α-Al2O3, La–C defect pair (La_Al–C_O), charge +1, spin 1/2, about C1 symmetry, nucleus: La with 9 O at 2.16 to 2.99 Å and 1 C at 2.38 Å, part of the defect, 2.38 Å from the atom with the most spin | DD-PBE0 on HSE06 geometries (remark: this charge is never the stable one; the isotropic part lacks core polarization) | ¹³⁹La isotropic hyperfine coupling constant: -30.4 MHz | lanthanum-139 axial hyperfine parameter b (with A∥ = a + 2b): 15.6 MHz
hexagonal La2O3 (P-3m1, No. 164), O–Ge defect pair (O_i–Ge_La), charge 0, spin 1/2, about C1 symmetry, nucleus: La with 7 O at 2.37 to 2.67 Å, 2.63 Å from the atom with the most spin | HSE (remark: this charge is never the stable one; the isotropic part lacks core polarization) | ¹³⁹La isotropic hyperfine coupling constant: -10.5 MHz | lanthanum-139 axial hyperfine parameter b (with A∥ = a + 2b): 1.11 MHz
ordered Hf0.5Zr0.5O2 (Pc, No. 7), La–F defect pair (La_Hf–F_O), polar orthorhombic phase, Hf and Zr in alternate (001) planes, charge -1, spin 1/2, on the O site with 1 Hf and 2 Zr at a mean 2.11 Å, about C1 symmetry, nucleus: La with 7 O at 2.21 to 2.82 Å and 1 F at 2.44 Å, part of the defect, 3.83 Å from the atom with the most spin | PBEsol on HSE06 geometries (remark: hardly checked against measurements for such a metal; the isotropic part lacks core polarization) | ¹³⁹La isotropic hyperfine coupling constant: -0.14 MHz | lanthanum-139 axial hyperfine parameter b (with A∥ = a + 2b): 0.46 MHz
baddeleyite (ZrO2), Si–La defect pair (Si_Zr–La_Zr), charge 0, spin 1/2, about C1 symmetry, nucleus: La with 8 O at 2.22 to 2.94 Å, part of the defect, 4.59 Å from the atom with the most spin | HSE (remark: a lower, rearranged state exists; the isotropic part lacks core polarization) | ¹³⁹La isotropic hyperfine coupling constant: 20.9 MHz | lanthanum-139 axial hyperfine parameter b (with A∥ = a + 2b): 9.17 MHz
polar orthorhombic HfO2 (Pca2_1, No. 29), La substitutional on Hf, charge +1, spin 1, about C1 symmetry, nucleus: La with 8 O at 2.28 to 3.03 Å, part of the defect, 4.7 Å from the atom with the most spin | PBEsol on HSE06 geometries (remark: a lower, rearranged state exists; the defect's images may have set the spin's place; the electron may be partly the host's own; the isotropic part lacks core polarization) | ¹³⁹La isotropic hyperfine coupling constant: 39.5 MHz | lanthanum-139 axial hyperfine parameter b (with A∥ = a + 2b): 23.6 MHz